DFT results

Sr2Pd4GaSn3 (space group P-4m2) was studied in DFT (r2SCAN), where its elastic shear modulus equals 16.2 GPa, its Young's modulus E equals 45.6 GPa and its A^U equals 0.98.
Within r²SCAN+U, Ba3NiO4 (space group #148) is found to have an elastic shear modulus of 34.4 GPa, a Young's modulus E of 89.9 GPa, a negative ratio of transverse to axial strain of 0.31, a ρ of 5.99 g/cm³, a bulk modulus (K) of 75.9 GPa and an A^U of 0.33.
Within DFT (r2SCAN), Ba2MgSbO6 (space group #225) is found to have an elastic shear modulus of 57.1 GPa and an A^U of 0.01.
Ca2CoIr3 (space group #166) was studied in DFT (r2SCAN), where its elastic shear modulus equals 52.3 GPa, its Young's modulus E equals 141 GPa and its A^U equals 0.85.
LaPdZnGe2 (space group #119) was studied in DFT (r2SCAN), where its elastic shear modulus equals 41.4 GPa, its Young's modulus E equals 109 GPa and its A^U equals 0.21.
Within DFT (r2SCAN), SrIr3Zn2 (space group P6/mmm) is found to have an elastic shear modulus of 33.1 GPa, a Young's modulus E of 92.9 GPa and an A^U of 7.6.
Ba2Au3Sn4Bi (space group #115) was studied in DFT (r2SCAN), where its elastic shear modulus equals 14.5 GPa, its Young's modulus E equals 40.2 GPa and its A^U equals 0.26.
IrMoSe4 (space group P1) was studied in r²SCAN+rVV10, where its elastic shear modulus equals 25.8 GPa, its Young's modulus E equals 65.6 GPa, its negative ratio of transverse to axial strain equals 0.27, its ρ equals 7.79 g/cm³, its bulk modulus (K) equals 35.6 GPa and its A^U equals 7.4.
La5Mg2Ru3 (space group #199) was studied in DFT (r2SCAN), where its elastic shear modulus equals 10.9 GPa, its Young's modulus E equals 30.8 GPa and its A^U equals 2.8.
Within DFT (r2SCAN), SrNiN (space group #123) is found to have an elastic shear modulus of 49.6 GPa, a Young's modulus E of 126 GPa, a negative ratio of transverse to axial strain of 0.28, a ρ of 5.19 g/cm³, a bulk modulus (K) of 86.0 GPa and an A^U of 3.5.